Calculated properties

Task: estimate the optPBE-vdW result for Co2Cu2Ni in P1 (remark: doubtful: it includes the strain energy of another functional's geometry).
Answer: energy relative to the C2/m ordering 3.031 meV atom⁻¹

Q: What does HSE06 give for PbSnTe2 in C2/m (remark: doubtful: it includes the strain energy of another functional's geometry)?
A: The energy relative to the C2/m ordering is -0.310 meV atom⁻¹.

Task: estimate the HSE06 result for Au8Ag2InGa in P2/m (remark: doubtful: it includes the strain energy of another functional's geometry).
Answer: energy relative to the C2/m ordering -0.923 meV atom⁻¹

Q: What does PET-OMAD-S (machine-learned potential) give for PtNb2S6 in P-1 (chemically ordered, Cm) (remark: doubtful: it includes the strain energy of another functional's geometry)?
A: The energy relative to the C2/m ordering is -0.002 meV atom⁻¹.

Q: What does HSE06 give for KAgHgS2 in P1 (remark: doubtful: it includes the strain energy of another functional's geometry)?
A: The energy relative to the C2/m ordering is 5.502 meV atom⁻¹.

Task: estimate the HSE03 result for HfZr2CrC4 in P1 (chemically ordered, P1) (remark: doubtful: it includes the strain energy of another functional's geometry).
Answer: energy relative to the C2/m ordering 28.33 meV atom⁻¹

Task: estimate the rev-vdW-DF2 result for WSeTe in P-1 (chemically ordered, P-1) (remark: doubtful: two programs disagree under rev-vdW-DF2).
Answer: energy relative to the C2/m ordering 45.31 meV atom⁻¹

Q: What does PBEsol give for Sb4As2SeS2 in P1 (chemically ordered, P1)?
A: The energy relative to the C2/m ordering is -1.522 meV atom⁻¹.

Q: What does HSE06 give for In2BiSe in Fd-3m (remark: doubtful: it includes the strain energy of another functional's geometry)?
A: The energy relative to the C2/m ordering is 49.43 meV atom⁻¹.

Q: What does PBEsol give for BaY2Se3 in P-3m1 (17% unlike-species pairs, P3m1 ordering) (remark: doubtful)?
A: The energy relative to the C2/m ordering is 20.16 meV atom⁻¹.

Q: What does PBEsol give for Pb2STe in C2/m?
A: The energy relative to the C2/m ordering is -14.66 meV atom⁻¹.

Q: What does MS-PBEl give for TaNbCN in P21/m (remark: doubtful: it includes the strain energy of another functional's geometry)?
A: The energy relative to the C2/m ordering is -1.954 meV atom⁻¹.